1. rocksalt rubidium bromide (110) surface (Fm-3m), 9.7 Å slab: PBE+D3 electron affinity 1.7 eV